Simulation summary

We ran r²SCANh on Ta$_4$Hf$_2$CaSrO$_{12}$ (P2$_1$/m, monoclinic) and found that its theoretical minimum vertical gap between the valence and conduction bands is 0.45 eV, its density is 9.30 g/cm³ and its ΔE vs. competing phases is 35 meV/atom. We ran HSE06 on Cu3In3Ga2P2S6 (P-42c) and found that its theoretical minimum vertical gap between the valence and conduction bands is 1.63 eV. When BaGe$_2$VO$_6$ (C2/c, monoclinic) is calculated with r²SCAN+U, the theoretical minimum vertical gap between the valence and conduction bands is 1.17 eV. We ran HSE06 on CuNaO (I4/mmm, tetragonal) and found that its theoretical minimum vertical gap between the valence and conduction bands is 2.83 eV. When ErZrSbO₅ (Pbcn) is calculated with r²SCAN+rVV10 (remark: 4f levels left out), the theoretical minimum vertical gap between the valence and conduction bands is 3.48 eV. We ran HSE06 on MoFe$_2$O$_6$ (R3m, rhombohedral) and found that its theoretical minimum vertical gap between the valence and conduction bands is 3.46 eV. When MnBiF$_6$ (P-1, triclinic) is calculated with r²SCAN+U+rVV10, the theoretical minimum vertical gap between the valence and conduction bands is 2.12 eV. We ran r²SCAN on WHf$_3$N$_6$ (I2$_1$2$_1$2$_1$, orthorhombic) (spin-unpolarized) and found that its theoretical minimum vertical gap between the valence and conduction bands is 1.02 eV.